Calculated properties

LDA gives CoNi2Zn(10-10) (space group R-3m) (5.8 Å film) a vacuum work function of 4.7 eV. LDA gives SrMg2Y(1 1 0) (space group P4/mmm) (13.9 Å film) a vacuum work function of 3.3 eV. r2SCAN gives Pt4Pd5Zn(1 1 0) (space group Pmmm) (4.5 Å film) a vacuum work function of 5.3 eV. optPBE-vdW gives the (001) surface of Mg3PtPd (space group Cmcm) (9.1 Å film) a vacuum work function of 4.2 eV. HISS gives Sc6Zn5Si(0 1 0) (space group Cmmm) (14.0 Å film) a vacuum work function of 4.1 eV. PBEsol predicts that NiAu2Sn4(0 0 1) (space group C2/m) (11.5 Å film) has a vacuum work function of 4.4 eV. HISS gives BaPdSn(0 0 1) (space group P213) (10.6 Å film) a vacuum work function of 3.4 eV. PBEsol predicts that the (100) surface of YPt3As (space group I4mm) (8.0 Å film) has a vacuum work function of 4.1 eV. PBEsol gives BaPt4In6(1 0 0) (space group I-42m) (10.6 Å film) a vacuum work function of 4.3 eV. r2SCAN gives La5Pt2(0 0 1) (space group C2/c) (10.8 Å film) a vacuum work function of 2.9 eV. r2SCAN predicts that Ta2AlO6(0 0 1) (space group P42/mnm) (4.5 Å film) (remark: doubtful: a missing or small moment may come from starting with too little spin, or none) has a vacuum work function of 4.3 eV. HSE06 predicts that the (001) surface of NbPtGe (space group Pnma) (11.2 Å film) has a vacuum work function of 4.5 eV.